| Compound | Symmetry | System | Theory | Remark | Result |
|---|---|---|---|---|---|
| ordered Mg0.5Zn0.5In2N2F2 | F-43m | fixed MgZnSc4N4F4 cell | PBE | - | average nearest-neighbor distance 2.010 Å; avg. NN distance at the In site (3 neighbors) 2.170 Å |
| Sr3SO6 | - | two-dimensional (2D) nanosheet | PBEsol | - | average nearest-neighbor distance 1.883 Å; z_max − z_min of the atomic positions 6.096 Å; lattice parameter along the a axis 6.111 Å; unit cell dimension b 7.234 Å; average first-shell bond length around the Sr site 2.466 Å |
| phenacite-type Ge3N4 | - | under biaxial strain of +2.4% in the (0001) plane, other dimensions fixed | PBEsol | - | average nearest-neighbor distance 1.870 Å; smallest first-neighbour distance of nitrogen 1.869 Å; maximum distance from N to its first-shell neighbors 1.892 Å |
| AgSn3 | Cmmm | fixed AgIn3 cell | r2SCAN | - | average nearest-neighbor distance 3.110 Å; avg. NN distance at the Sn site (12 neighbors) 3.218 Å |
| GeBi2Sb2Te7 | P-3m1 | -4.5% [11-20] uniaxial strain, lateral dimensions fixed | rev-vdW-DF2 | - | average nearest-neighbor distance 3.013 Å; smallest first-neighbour distance of antimony 2.985 Å; maximum distance from Sb to its first-shell neighbors 3.179 Å |
| Li2GeCrS6 | R3 | on the lattice of Li2GeMoS6 | PBEsol | doubtful | average nearest-neighbor distance 2.297 Å; avg. NN distance at the Cr site (6 neighbors) 2.286 Å |
| ordered Hf0.25Ti0.75O2 | P2/m | under biaxial strain of -1.5% in the (001) plane, other dimensions fixed | PBEsol | - | average nearest-neighbor distance 1.950 Å; smallest first-neighbour distance of hafnium 2.022 Å; maximum distance from Hf to its first-shell neighbors 2.063 Å |
| LiBeP | P4/nmm | fixed LiBeAs cell | PBE | - | average nearest-neighbor distance 2.428 Å; avg. NN distance at the P site (4 neighbors) 2.279 Å |
| InGa2Bi3 | I-4m2 | under biaxial strain of +3% in the (001) plane, other dimensions fixed | PBE | - | average nearest-neighbor distance 2.890 Å; smallest first-neighbour distance of indium 2.991 Å; maximum distance from In to its first-shell neighbors 2.991 Å |
| fluorite-type NiSi2 | - | -3% [110] uniaxial strain, lateral dimensions fixed | PBEsol | - | average nearest-neighbor distance 2.300 Å; smallest first-neighbour distance of silicon 2.300 Å; maximum distance from Si to its first-shell neighbors 2.322 Å |
| Mg2CdZnO4 | P3m1 | +4.5% shear strain between [1-100] and [0001] | PBEsol | - | average nearest-neighbor distance 1.992 Å; smallest first-neighbour distance of magnesium 1.963 Å; maximum distance from Mg to its first-shell neighbors 2.001 Å |
| Ga3AsSb2 | Imm2 | fixed In3AsSb2 cell | PBE | - | average nearest-neighbor distance 2.731 Å; avg. NN distance at the Ga site (4 neighbors) 2.800 Å |
| Pt3Cd3In2 | Pmm2 | on the lattice of Pt3Cd3Ge2 | PBEsol | - | average nearest-neighbor distance 2.710 Å; average first-shell bond length around the In site 2.782 Å |
| CsGeBr3 | Pm-3m | on the lattice of CsSnBr3 | PBE | - | average nearest-neighbor distance 3.200 Å; avg. NN distance at the Ge site (6 neighbors) 2.955 Å |
| Na9Sn4 | Cmcm | under biaxial strain of +3% in the (001) plane, other dimensions fixed | r2SCAN | - | average nearest-neighbor distance 3.138 Å; smallest first-neighbour distance of sodium 3.134 Å; maximum distance from Na to its first-shell neighbors 4.118 Å |
| Nb2S3Se | P3m1 | +2% biaxial strain in the (0001) plane, other dimensions held | PBE+D3(BJ) | - | average nearest-neighbor distance 2.501 Å; smallest first-neighbour distance of niobium 2.464 Å; maximum distance from Nb to its first-shell neighbors 2.612 Å |
| GaBi | P6_3mc | fixed GaSb cell | PBEsol | - | average nearest-neighbor distance 2.644 Å; avg. NN distance at the Bi site (4 neighbors) 2.646 Å |
| ZnV2O6 | C2 | under biaxial strain of +2.25% in the (001) plane, other dimensions fixed | PBEsol | - | average nearest-neighbor distance 1.741 Å; smallest first-neighbour distance of zinc 1.920 Å |
| MoSeTe | P-6m2 | under biaxial strain of -4.5% in the (0001) plane, other dimensions fixed | r2SCAN+D3(BJ) | - | average nearest-neighbor distance 2.594 Å; smallest first-neighbour distance of tellurium 2.675 Å; maximum distance from Te to its first-shell neighbors 2.675 Å |
| Ga3Al3NAs5 | Pmm2 | +1.6% biaxial strain in the (001) plane, other dimensions held | PBE | - | average nearest-neighbor distance 2.407 Å; smallest first-neighbour distance of gallium 2.203 Å; maximum distance from Ga to its first-shell neighbors 2.486 Å |
| CrWN2 | P-3m1 | +2% [0001] uniaxial strain, lateral dimensions fixed | PBEsol | doubtful | average nearest-neighbor distance 2.080 Å; smallest first-neighbour distance of tungsten 2.171 Å; maximum distance from W to its first-shell neighbors 2.171 Å |
| Ir2GaSb | P-6m2 | +4.5% shear strain between [11-20] and [1-100] | PBE | - | average nearest-neighbor distance 2.630 Å; smallest first-neighbour distance of antimony 2.672 Å; maximum distance from Sb to its first-shell neighbors 2.687 Å |
| Ti2VSnSe8 | P-3m1 | on the lattice of Hf2VSnSe8 | PBE+D3(BJ) | - | average nearest-neighbor distance 2.607 Å; avg. NN distance at the Ti site (6 neighbors) 2.590 Å |
| ordered RbAuI1.5Cl1.5 | Fmm2 | fixed Cs2Au2I3Cl3 cell | PBE | - | average nearest-neighbor distance 2.730 Å; avg. NN distance at the Rb site (12 neighbors) 4.153 Å |